Computed values

Crystal; Space group; Theory; Result
PSiTe2Y4; P2/m; r2SCAN+rVV10; E_form -1.58 eV atom⁻¹
CoSiSm; P4/nmm; r2SCAN; N(EF) 0.35 per eV per atom